DFT results

Formula & Symmetry & System & Method & Remark & Hole eff. mass (directional harmonic avg.) [m_0] \\
\hline
C6Cl4O2 & P21/c & at 1.5 GPa & HLE16 & doubtful & 3.223 \\